Computed values

Y2Pd6Sb3 (P31m), Ge substituting for Sb, 1 in 9
functional: DFT-r2SCAN
substitution energy: -0.30 eV

SrZnBiF (strontium zinc bismuth fluoride) (P4/nmm), tellurium at the bismuth position (Te_Bi), 1 in 8
functional: SevenNet-l3i5 (machine-learned potential)
remark: doubtful: it relaxed to a cell whose proportions differ from the given one's by over 8%
substitution energy: -1.25 eV

intermetallic YCu₂Al₃ (P6/mmm), mercury at the aluminum position (Hg_Al), 1 in 18
functional: GAM
remark: doubtful: it includes the strain energy of another functional's geometry
substitution energy: 1.32 eV

KAcCl4 (P4/mmm), Ba substituting for K, 1 in 4
functional: r2SCAN+D4
substitution energy: 0.43 eV

Rb₃K₂CuSb₂ (rubidium potassium copper antimonide) (R-3m), radium at the rubidium position (Ra_Rb) (next to 3 Cu, 4 K, 4 Rb and 3 Sb), 1 in 12
functional: TM
remark: doubtful: it includes the strain energy of another functional's geometry
substitution energy: 0.40 eV

ringwoodite (Mg₂SiO₄), tellurium at the silicon position (Te_Si), 1 in 8
functional: DFT-HSE06
remark: doubtful: it includes the strain energy of another functional's geometry
substitution energy: 7.70 eV

intermetallic LaPt₂Ga (Pnma), palladium at the platinum position (Pd_Pt) (5-fold site), 1 in 16
functional: DFT (LDA)
remark: doubtful: it includes the strain energy of another functional's geometry
substitution energy: 0.31 eV

tau-MnAl, germanium at the manganese position (Ge_Mn), 1 in 16
functional: DFT-r2SCAN
substitution energy: 1.12 eV

K₂ScRuO₆ (potassium scandium ruthenium oxide) (Fm-3m), barium at the potassium position (Ba_K), 1 in 8
functional: TPSS
remark: doubtful: it includes the strain energy of another functional's geometry
substitution energy: -4.18 eV

delafossite CuAlO2 (R-3m), Bi substituting for Cu, 1 in 13
functional: vdW-DF-cx
remark: doubtful: it includes the strain energy of another functional's geometry
substitution energy: 1.66 eV

InCdBr₃ (indium cadmium bromide) (Pnma), tellurium at the bromine position (Te_Br) (2-fold site), 1 in 24
functional: MACE-MPA-0 (machine-learned potential)
substitution energy: 1.42 eV

intermetallic ScAgGa (P31m), copper at the silver position (Cu_Ag) (next to 3 Ga and 6 Sc), 1 in 9
functional: DFT-r2SCAN
substitution energy: -0.23 eV